Simulation summary

YPd$_5$Ga$_2$ (I4/mmm); r²SCAN; average partial charge on yttrium by Bader partitioning: 1.76 e; average partial charge on palladium by Bader partitioning: -0.60 e; average partial charge on gallium by Bader partitioning: 0.63 e